Computed values

Cs2TeCl4Br2 (space group I4/mmm) / GGA-PBEsol / CBM effective mass: 0.52 m_e
SrLa2 (space group P-3m1), (10-10) surface, 13.1 Å thick / HSE12s (remark: doubtful: it includes the strain energy of another functional's geometry) / γ_surf: 0.66 J/m²
Cs2ZnSi (space group Cmcm) / GGA-PBEsol / hole effective mass mh* harmonically averaged over directions: 0.462 m_e / isotropic shear modulus μ (Hill approximation): 4.34 GPa / VRH Young's modulus: 11.87 GPa / isotropic Poisson ratio (VRH): 0.367 / longitudinal wave speed cL in a polycrystal: 2.234 km/s
cinnabar-type mercury telluride, mercury-site calcium (Ca(Hg)), sublattice concentration 1/12 / PBEsol+D3 / calculated widest band gap in the vicinity of the Fermi level: 0.566 eV / calculated occupied-unoccupied gap: 0.566 eV [measured: undoped HgTe (F-43m): band gap = 0.0 eV (300 K)]
Ba3InSe4Cl (space group I4/mcm), indium-site tin (Sn(In)), sublattice concentration 1/4 / r²SCAN+rVV10 / net spin magnetisation per cell: 1 Bohr magnetons / largest single-site spin moment (m_max): 0.190 Bohr magnetons
SrCaCu4O6 (space group Pmm2) / SevenNet-0 (machine-learned potential) / B0: 75 GPa
IrRhGe4 (space group Fddd), As substituting for Ge, 1 in 16 / LDA / density of states within about 0.4 eV of the Fermi energy: 0.375 states/eV per atom
zinc aluminate spinel (space group Fd-3m), aluminum-site ruthenium (Ru(Al)), sublattice concentration 1/8 / MGGAC / net spin magnetisation per cell: 1.002 Bohr magnetons / largest single-site spin moment (m_max): 0.863 Bohr magnetons
VFe2Pd6 (space group Fmmm), (010) surface, 11.2 Å thick / r²SCAN (remark: doubtful) / mean nearest-neighbour (NN) spacing: 2.615 Å / film thickness t from the outermost nuclear positions: 9.172 Å / min. internuclear distance: 2.600 Å
Sc5RuPd4 (space group P4/mmm), neutral vacant palladium site (Va(Pd)) (site 2 of 2), periodic cell with 40 atoms / r²SCAN+D3(BJ) / density of states within about 0.4 eV of the Fermi energy: 0.577 states/eV per atom
Ti2GaC (space group R-3m), (11-20) surface, 7.6 Å film / MS1 / E_vac − EF: 3.19 eV
TiTa2W2Mo4 (space group C2/m) / r²SCAN / E_f: -0.14 eV/atom
Zr6S3Se8Cl, sheet, middle pair / HSE (remark: doubtful) / net spin magnetisation per cell: 0.000 Bohr magnetons
Hf2NbC3 (space group P-3m1) / BEEF-vdW / density of states within about 0.4 eV of the Fermi energy: 0.255 states/eV per atom
Ta4V3Rh (space group P4/mmm), tantalum-site tungsten (W(Ta)), sublattice concentration 1/16 / GGA-PBEsol / ΔE_sub: 0.10 eV
SrBeAsH (space group P3m1), neutral interstitial hydrogen (H(i)), periodic cell with 36 atoms / r²SCAN / largest host-atom relaxation distance: 0.133 Å
SrRu2O6 (space group P63/mcm), (10-11) surface, 4.1 Å film / HISS / conduction band minimum below the vacuum level: 5.85 eV
Sr2Fe3O3S2 (space group Pbam), sulfur-site chlorine (Cl(S)), sublattice concentration 1/8 / LDA / density of states within about 0.4 eV of the Fermi energy: 0.609 states/eV per atom / spin polarization near the Fermi level: -61.31 % / net spin magnetisation per cell: 44.35 Bohr magnetons / largest single-site spin moment (m_max): 3.345 Bohr magnetons
K2NiF4-type Ca2SiO4 (space group I4/mmm), S substituting for O (next to 2 Si), 1 in 20 / GGA-PBEsol / calculated widest band gap in the vicinity of the Fermi level: 3.728 eV / calculated occupied-unoccupied gap: 3.728 eV
Au3In4Sb2 (space group Immm), (010) surface, 9.4 Å thick / r²SCAN+SOC / density of states within about 0.2 eV of the Fermi energy: 0.337 states/eV per atom
Hf5NbRh4 (space group P4/mmm) / r²SCAN+SOC / density of states within about 0.2 eV of the Fermi energy: 0.724 states/eV per atom
Pt4Zn3Ga (space group C2/m) / HSE / density of states within about 0.4 eV of the Fermi energy: 0.176 states/eV per atom
In2BiS (space group Fddd) / GGA-PBEsol / density of states within about 0.4 eV of the Fermi energy: 0.313 states/eV per atom
K2HgGeSe4 (space group I-42m), (100) surface, 4.0 Å thick / HSE / conduction band minimum below the vacuum level: 3.08 eV
Sb3Te2 (space group R-3m), (11-20) surface, 10.5 Å thick / SCAN+rVV10 / density of states within about 0.2 eV of the Fermi energy: 0.433 states/eV per atom
TaRu3Al2 (space group P4/mmm), tantalum-site hafnium (Hf(Ta)), sublattice concentration 1/4 / r²SCAN+SOC / density of states within about 0.4 eV of the Fermi energy: 0.426 states/eV per atom
La4MnOS6 (space group P63mc), neutral vacant sulfur site (Va(S)) (5-fold site), pure-element reservoirs, 24-atom supercell / r²SCAN (remark: not the ground state; doubtful: the run may have ended in a false, metastable or unconverged electronic or spin state) / E_f: 4.28 eV
Pd2InGa (space group P63/mmc), (10-10) surface, 10.8 Å thick / r²SCAN / E_vac − EF: 4.41 eV
AuRhO2 (space group P63/mmc), (10-10) surface, 10.6 Å film / HSE / calculated smallest direct gap: 1.296 eV
Y2Pt2In (space group P4/mbm) / GGA-PBEsol / E_f: -1.08 eV/atom
Ti2CuAl3 (space group P3m1), Pt substituting for Cu, 1 in 4 / GGA-PBEsol / density of states within about 0.4 eV of the Fermi energy: 0.727 states/eV per atom
Hg2Zn6S5Se3 (space group R3m), selenium-site tellurium (Te(Se)) (site 1 of 3), sublattice concentration 1/9 / PET-OMat-S (machine-learned potential) / ΔE_sub: 0.70 eV